Simulation summary

dissociation of adsorbed MoCl5 into adsorbed MoCl4 and Cl on NH-precovered Mo(110) (5.3 NH per nm²), simulation cell of 1.12 nm² in the surface plane / harmonic transition-state theory on rev-vdW-DF2 (remark: this method missed its lab check on clean surfaces' barriers; the layer rearranges into a higher form than its reference, and a lower one may exist; may be too fast, as any rise to the separated fragments isn't counted; further bonds break past the saddle) / decadic logarithm of the reactive sticking coefficient at 300 °C in the absence of blocking by the layer: 0.0
decomposition of *HCOOH to *HCO and *OH on CO-modified Ru(0001) (CO coverage 9.8 nm⁻²), simulation cell of 1.02 nm² in the surface plane / harmonic transition-state theory on rev-vdW-DF2 (remark: this method missed its lab check on clean surfaces' barriers; the barrier may be too high, as the path starts above the reactants' lowest state; any barrier to entering the layer is left out) / decadic logarithm of the reactive sticking coefficient at 300 °C in the absence of blocking by the layer: -3.9